Experimentally, SiO2 (amorphous) has an ionisation energy of 9.4 eV. We ran HSE06@PBE on the (010) facet of silicon dioxide (SiO<sub>2</sub>) (space group Cc, monoclinic) (13.2 Å thick) and found that its ionization energy is 7.9 eV.
When HfMoO<sub>5</sub> (010) (space group Cm, monoclinic) (7.7 Å thick) is calculated with DFT (r2SCAN), the ionization energy is 7.3 eV.
We ran DFT (r2SCAN) on zircon lutetium orthovanadate (110) (9.9 Å thick) and found that its ionization energy is 8.0 eV.
When a two-dimensional crystal of portlandite CaH<sub>2</sub>O<sub>2</sub> (1-layer-thick film) is calculated with PBE+D3(BJ), the ionization energy is 4.9 eV.
When the (11-20) surface of Si2GeSn (space group R3m) (4.1 Å film, hydrogen-capped) is calculated with DFT (PBEsol), the ionization energy is 5.0 eV.
When N<sub>3</sub>NaSi<sub>2</sub> (110) (space group Cmc2<sub>1</sub>, orthorhombic) (14.3 Å thick) is calculated with DFT (PBEsol), the ionization energy is 4.5 eV.
When a slab model of the (110) surface of zinc(II) selenide (ZnSe) (~8 Å thick, outermost Se replaced by O) is calculated with PBE0@PBE, the ionization energy is 6.5 eV.
We ran PBE+D2 on ilmenite-type LN (0001) (space group R-3, rhombohedral) (4.7 Å thick) and found that its ionization energy is 6.6 eV.